Simulation summary

## Pbcn ZrO$_{2}$ (110) slab in vacuum (4 cation layers), clean slab, indexed to a 5.0 × 5.6 × 5.2 Å bulk cell
HSE06 on r2SCAN+rVV10 geometries results
remark: this method missed its lab check; the Pbcn crystal isn't quite a minimum; it may have no barrier to the lower form; only metastable; the k-mesh can miss a band edge
IE from the bulk valence band edge (two-face mean): 7.29 eV

## free-standing HfO$_{2}$ slab (parent phase: antipolar orthorhombic Pbca, orientation: (100), cation layers: 6), indices referred to a 10.0 × 5.2 × 5.0 Å cell, 2 O adsorbed as peroxide per 26 Å² surface cell on each side
one-shot HSE06 on r2SCAN+rVV10 orbitals and geometries results
remark: not checked against measurements; the k-mesh can miss a band edge
depth of the valence band maximum below the higher of the two surface vacuum levels: 8.82 eV
ionization energy of the surface with the lower vacuum level: 7.49 eV
electron affinity (E$_{vac}$ − E$_{C}$), higher-E$_{vac}$ face: 4.42 eV
electron affinity (E$_{vac}$ − E$_{C}$), lower-E$_{vac}$ surface: 3.09 eV
calculated energy band gap (counting any surface states): 4.40 eV

## unsupported (001) nanosheet comprising 6 cationic layers of t-Hf$_{0.5}$Zr$_{0.5}$O$_{2}$ (P42/nmc), indexed with a = 3.6 Å, b = 3.6 Å, c = 5.2 Å, alternating Hf/Zr planes, (1×2) surface cell, unpassivated
r2SCAN+rVV10 results
remark: the same calculation in HSE06 missed its lab check; it may have no barrier to the lower form; only metastable; the k-mesh can miss a band edge
IE from the bulk valence band edge (two-face mean): 8.22 eV